Computed values

* CaGa₂SiN₄ (I4̄2m): PET-MAD-S 1.6 (machine-learned potential) softest optical mode frequency at q = 0 (negative if unstable) 204.7 1/cm, mean phonon thermal conductivity κph at a temperature of 300 K 27.48 W/m-K, basal-plane (⊥ c) lattice thermal conductivity at T = 300 K 29.88 W/m-K, κph ∥ c at 300 K 22.67 W/m-K, direction-averaged lattice contribution to the thermal conductivity at 300 K with every element isotopically pure 28.20 W/m-K
* tellurobismuthite (Bi₂Te₃), under uniaxial strain of +3% in the [112̄0] direction, other dimensions fixed: r²SCAN+D3(BJ) softest optical mode frequency at q = 0 (negative if unstable) 35.92 1/cm
* ordered In₀.₅Ga₀.₅As₀.₅Sb₀.₅ (P4̄m2): PBEsol softest optical mode frequency at q = 0 (negative if unstable) 39.61 1/cm
* Sc₂ZrN₃ (Immm): PBEsol softest optical mode frequency at q = 0 (negative if unstable) 217.8 1/cm, λe-ph 0.330, electron mean free path at 300 K 13.54 nm
* SrIn₅ (P6/mmm), applied [112̄0]–[0001] shear of +2.25%: HSE06 softest optical mode frequency at q = 0 (negative if unstable) 38.99 1/cm
* Na₂AgInSe₂ (P6̄m2), fixed Na₂AgAuSe₂ cell: PET-OMat-S (machine-learned potential) softest optical mode frequency at q = 0 (negative if unstable) -105.0 1/cm
* MgGe₄O₉ (C2): PBEsol softest optical mode frequency at q = 0 (negative if unstable) -59.83 1/cm, average high-frequency dielectric constant 3.635, direction-averaged n(0) 1.907
* TiMnGa (I4mm), fixed VMnGa cell: r²SCAN softest optical mode frequency at q = 0 (negative if unstable) 231.9 1/cm